Computed values

Crystal & Case & Method & Remark & Result \\
\hline
nitrided SiO$_{2}$ on (001) silicon & Si atom (bonded to 3 O at 1.61 to 1.62 Å and 1 Cl at 2.00 Å; bonded to the added Cl; 5.6 Å into the amorphous SiO2 from the other interface) at a Si dangling bond (backed by three O) with added Cl (charge 0; 5.7 Å into the amorphous SiO2 from the interface) in a stack & PBEsol ΔSCF on HSE06 geometries & atoms' shifts narrowly missed their lab check; one small model of the interface; the frozen core made Si's shifts 12% too large in test molecules & Si 2p BE shift vs. the same atom without the defect 0.69 eV; Si 2p binding-energy shift excluding final-state screening, vs. the same atom with no defect 0.83 eV; final-state relaxation contribution to the Si 2p BE shift vs. the same atom with no defect -0.14 eV \\
atomistic model 2 of the all-amorphous SiO$_{2}$-on-InGaZnO$_{4}$ stack & Si atom (bonded to 1 F at 1.58 Å and 3 O at 1.62 to 1.64 Å; bonded to the added F; 0.9 Å into the amorphous SiO2 from the interface) at an O vacancy with added 2 F (charge 0; at the interface) in a stack & HSE06 ΔSCF & atoms' shifts narrowly missed their lab check; one small model of the interface; the frozen core made Si's shifts 12% too large in test molecules & Si 2p binding energy shift relative to the average inside the defect-free amorphous SiO$_{2}$ 0.41 eV \\
SiO2 on Si0.75Ge0.25(001) strained to Si & Si atom (bonded to 2 Si at 2.35 Å and 1 Ge at 2.55 Å; 2.0 Å from the defect's centre; 7.9 Å into the Si0.75Ge0.25 from the interface) at a Si vacancy (charge 0; 8.9 Å into the Si0.75Ge0.25 from the interface) in a stack & HSE06 ΔSCF & atoms' shifts narrowly missed their lab check; one small model of the interface; the alloy is an ordered stand-in; the frozen core made Si's shifts 12% too large in test molecules; not converged with the cell's size & Si 2p core-level shift relative to the mean binding energy inside defect-free Si$_{0.75}$Ge$_{0.25}$ -0.01 eV \\
SiO$_{2}$/4H-SiC stack with (0001) and (000-1) interfaces (model 3) & Si atom (bonded to 1 H at 1.81 Å and 3 C at 1.84 to 1.86 Å; bonded to the added H; 5.9 Å into the 4H-SiC from the interface at the Si face (0001) of 4H-SiC) at interstitial H (charge +1; 4.5 Å into the 4H-SiC from the interface at the Si face (0001) of 4H-SiC) in a stack & r2SCAN ΔSCF on HSE06 geometries & atoms' shifts narrowly missed their lab check; one small model of the interface; the frozen core made Si's shifts 12% too large in test molecules & Si 2p binding energy minus its average over interior sites of the 4H-SiC without the defect 1.04 eV \\
HfO$_{2}$/SiO$_{2}$ on (001) Si$_{0.5}$Ge$_{0.5}$ coherently strained to silicon & Si atom (bonded to 1 O at 1.68 Å, 2 Si at 2.39 to 2.48 Å and 1 Ge at 2.47 Å; 1.3 Å from the defect's centre; 0.3 Å into the Si0.5Ge0.5 from the Si0.5Ge0.5/SiO2 interface at the channel's upper face) at an O vacancy (charge 0; 0.1 Å into the amorphous SiO2 from the Si0.5Ge0.5/SiO2 interface at the channel's upper face) in a stack & HSE06 ΔSCF & atoms' shifts narrowly missed their lab check; one small model of the interface; the alloy is an ordered stand-in; the frozen core made Si's shifts 12% too large in test molecules & Si 2p BE shift vs. the same atom without the defect -0.67 eV \\
Hf$_{0.5}$Zr$_{0.5}$O$_{2}$ on SiO$_{2}$/Si(001) & Si atom (bonded to 4 O at 1.60 to 1.68 Å; 3.9 Å from the defect's centre; 2.6 Å into the amorphous SiO2 from the SiO2/Hf0.5Zr0.5O2 interface nearest the channel's lower face) at interstitial H (charge +1; 2.8 Å into the amorphous SiO2 from the SiO2/Hf0.5Zr0.5O2 interface nearest the channel's lower face) in a stack & HSE06 ΔSCF & atoms' shifts narrowly missed their lab check; one small model of the interface; the frozen core made Si's shifts 12% too large in test molecules & Si 2p BE shift vs. the same atom without the defect 0.27 eV \\
layer of (001)-oriented m-HfO$_{2}$ with an amorphous SiO$_{2}$ underlayer & Si atom (bonded to 4 O at 1.62 to 1.66 Å; 2.7 Å from the defect's centre; 4.4 Å into the amorphous SiO2 from the interface) at an O vacancy (charge +2; 6.2 Å into the amorphous SiO2 from the interface) in a stack & r2SCAN ΔSCF on HSE06 geometries & atoms' shifts narrowly missed their lab check; one small model of the interface; includes a wider rearrangement of the stack; atoms move off their sites; the frozen core made Si's shifts 12% too large in test molecules; not converged with the cell's size & Si 2p binding energy shift relative to the average inside the defect-free amorphous SiO$_{2}$ 0.97 eV \\
Si$_{4}$O$_{5}$N$_{2}$/Si(001) & Si atom (bonded to 1 H at 1.50 Å and 3 Si at 2.36 to 2.43 Å; bonded to the added H; 0.8 Å into the Si from the interface) at an O vacancy with added H (charge +1; 0.1 Å into the Si from the interface) in a stack & HSE06 ΔSCF & atoms' shifts narrowly missed their lab check; one small model of the interface; the frozen core made Si's shifts 12% too large in test molecules & Si 2p BE shift vs. the same atom without the defect -0.29 eV \\